Compound & Space group & Theory & E$_{form}$ [eV atom⁻¹] \\
\hline
C1 Ge3 Si4 & I$\bar{4}$2m, no. 121 & PET-OMat-S (machine-learned potential) & 0.11 \\